First-principles data

1. (112)-oriented tetragonal MgCrPd6 surface (space group P4/mmm), outermost layer MgCrPd6, subsurface MgCrPd6: r²SCAN work function φ 4.69 eV
2. (10-11)-oriented rhombohedral PuS surface (space group R-3m), outermost layer a half-occupied layer of S, subsurface Pu: r²SCAN work function φ 4.35 eV
3. CrNb3S6 (space group P6322), (10-10) surface, ending in CrNb2S4 over CrNb2S4: r²SCAN work function φ 4.29 eV
4. (101)-oriented tetragonal Mn3Co4Ge surface (space group I4/mmm), outermost layer a half-occupied layer of Co, subsurface Mn, Co, Mn, Co and Mn: r²SCAN work function φ 4.07 eV
5. (01-12)-oriented rhombohedral Pd3Te2 surface (space group R32), outermost layer a half-occupied layer of Pd, subsurface Pd and Te: r²SCAN work function φ 4.79 eV
6. ZrIn2 (space group I41/amd), (001) surface, ending in In over Zr: r²SCAN work function φ 3.86 eV
7. (100)-oriented antiperovskite Mn3CuN surface, outermost layer Mn2N, subsurface MnCu: r²SCAN work function φ 3.79 eV
8. (10-2)-oriented monoclinic CaSb2 surface (space group P2_1/m), outermost layer Sb, subsurface Sb and Ca: r2SCAN+rVV10 work function φ 3.68 eV